Simulation summary

## tetrataenite (NiFe)
GGA-PBEsol results
density of states within about 0.4 eV of the Fermi energy: 0.835 states/eV per atom
electron spin polarization in an energy window around E$_{F}$: -23.86 %
largest atomic spin magnetic moment: 2.538 Bohr magnetons
E$_{MAE}$ (easy axis > 0): 0.043 meV/atom
E$_{MCA}$/V (easy axis positive): 0.645 MJ/m³
orbital magnetic moment of the most magnetic element: 0.051 Bohr magnetons
lab value: Fe0.5Ni0.5 (alloy, Fm-3m): ordered moment = 2.54 μB (single crystal, for Fe, 300 K, disordered, neutron scattering); NiFe (L1_0, P4/mmm): magnetic anisotropy constant = 1.3 MJ/m³ (uniaxial Ku, partially ordered, order parameter 0.4)

## Sc$_{3}$Ru$_{3}$BP$_{2}$ (space group P-62m)
r2SCAN+SOC results
density of states within about 0.4 eV of the Fermi energy: 0.225 states/eV per atom